According to r²SCAN+rVV10, a single Co adatom on 4H-SiC(0001), with one H on each top Si atom (remark: this method missed its lab check on metal adatoms) has a ΔE_ads from the free atom (negative = exothermic) of -2.375 eV.
At the DFT (PBEsol) level, a single Mn adatom on Ir(111) (remark: the same calculation in r2SCAN+rVV10 missed its lab check on metal adatoms) shows a ΔE_ads from the free atom (negative = exothermic) of -4.198 eV.